DFT results

Compound; Space group; Method; Formation energy [eV/atom]; observed
Tl2S; P63/mmc; HSE06+D3; -0.32; Tl2S (anti-CdI2 type): formation enthalpy -97 kJ/mol
Y2CdH2; I4/mmm, no. 139; GGA-PBEsol; -0.65; -
LuTh2Si6; P6/mmm, no. 191; r²SCAN; -0.55; -
Li3IrPd2; P-6m2, no. 187; GGA-PBEsol; -0.32; -
TcO3F; P21/c, no. 14; r2SCAN+rVV10; -1.59; -
BeTi3N4; R3m, no. 160; r2SCAN+rVV10; -1.75; -
K2Mg2H3F3; R-3m, no. 166; r2SCAN+rVV10; -1.99; -
CaHg2Cd3; P6/mmm, no. 191; r²SCAN; -0.21; -